- cubic antiperovskite K3OI, pressure: 2 GPa: PET-OMAD-S (machine-learned potential) mean lattice thermal conductivity at 300 K 0.884 W/(m K), mean lattice thermal conductivity at 300 K with a single isotope of each element 0.887 W/(m K)